1. monoclinic Os4Re4Ge3Si10 in C2/c: r2SCAN meta-GGA calculated band gap 0.3 eV
2. rhombohedral ScNaS2 in R-3m, temperature: 300, grain: 20: Boltzmann equation in PET-MAD, on a structure that the potential relaxed and DFT didn't mean lattice thermal conductivity in grains of 20 nm at 300 K by the Boltzmann equation in a learned potential 3.95 W/(m K)
3. triclinic MoNO2F5 in P1: r2SCAN+rVV10 net magnetic moment 0.0 μB/atom
4. CdZnP4 in C2: HSEsol formation energy -0.2 eV/atom
5. cubic BAs: r2SCAN meta-GGA formation energy -0.1 eV/atom
6. rhombohedral BiAu3Y3Sb3 in R3c: HSE06 hybrid DFT calculated band gap 0.9 eV
7. L12 PdCu3 in Pm-3m, (100) surface: DFT (PBEsol) surface energy 1.9 J/m2
8. tetragonal WSiO5 in P4/n: r2SCAN meta-GGA volume 12 Å³/atom
9. cubic NiV6Si in Pm-3: r2SCAN meta-GGA largest atomic moment 0.37 μB, magnetisation 0.32 T, size of the spin polarisation at Fermi level 38 %, lead of parallel spins over the best other order 12 meV per magnetic atom
10. cubic In4BeZnS8 in F-43m: r2SCAN meta-GGA formation energy -0.8 eV/atom
11. TiCo2Be in Fm-3m: r2SCAN meta-GGA net magnetic moment 0.0 μB/atom
12. orthorhombic CdSiSe2S in C2221: r2SCAN meta-GGA volume 27 Å³/atom
13. tetragonal MgTm5CaS8(2 1 0) slab in P42/mmc: r2SCAN meta-GGA surface energy 0.8 J/m2
14. monoclinic Zr5O2S8 in C2/m: r2SCAN+rVV10 density 3.94 g/cm³, cohesive energy 6.18 eV/atom
15. CdTi3O7 in Cc: HSE06 hybrid DFT calculated least direct gap 4.46 eV, calculated band gap with spin-orbit coupling 4.44 eV, density 5.05 g/cm³, energy above competing phases 61 meV/atom
16. trigonal MgSi10C10 in P3m1, temperature: 300: r2SCAN meta-GGA lattice thermal conductivity in its best direction at 300 K by the Boltzmann equation in r2SCAN 138.16 W/(m K), mean lattice thermal conductivity with one isotope of each element at 300 K by the Boltzmann equation in r2SCAN 126.41 W/(m K), share of the heat-carrying phonons' scattering that is by four-phonon collisions at 300 K by the Boltzmann equation in r2SCAN 4.5 %, free path beyond which half of the heat is carried at 300 K by the Boltzmann equation in r2SCAN 93.5 nm, lattice thermal conductivity along a at 300 K by the Boltzmann equation in r2SCAN 138.16 W/(m K), lattice thermal conductivity along b at 300 K by the Boltzmann equation in r2SCAN 138.16 W/(m K)
17. thiospinel CoRh2S4 in Fd-3m: r2SCAN+rVV10 density 5.58 g/cm³, energy above competing phases -4 meV/atom, cohesive energy 4.75 eV/atom
18. orthorhombic HgScHo(2 1 0) slab in Pnma: r2SCAN meta-GGA work function 3.7 eV
19. ZrNi2Be3 in P6/mmm, (0001) surface: r2SCAN+rVV10 surface energy 2.7 J/m2
20. cubic Hg4MgEr3(1 1 1) slab in Im-3m: DFT-LDA surface energy 1.3 J/m2
21. tetragonal Mo2K3O7 in I4/mmm: r2SCAN+rVV10 width of the clear window above the lowest plasmon 1.44 eV, width of the hyperbolic range of photon energy 0.71 eV, chroma C* 16, lightness L* 44, redness a* 0.00, yellowness b* -16
22. monoclinic CuAgSiTe3 in Cc: r2SCANh net magnetic moment 0.0 μB/atom
23. HgCd3Sb4AsP3 in P21, temperature: 300: Boltzmann equation in PET-MAD, on a structure that the potential relaxed and DFT didn't share of the lattice thermal conductivity that is tunnelling between modes at 300 K by the Boltzmann equation in a learned potential 8.97 %, share of the heat-carrying phonons' scattering that is by four-phonon collisions at 300 K by the Boltzmann equation in a learned potential 11.5 %, free path beyond which half of the heat is carried at 300 K by the Boltzmann equation in a learned potential 56.9 nm, lattice thermal conductivity along a at 300 K by the Boltzmann equation in a learned potential 0.99 W/(m K), lattice thermal conductivity along b at 300 K by the Boltzmann equation in a learned potential 0.95 W/(m K), lattice thermal conductivity along c at 300 K by the Boltzmann equation in a learned potential 1.05 W/(m K)
24. tetragonal Sn2CdMgP4 in I-4: r2SCAN meta-GGA electronic permittivity by r2SCAN 9.16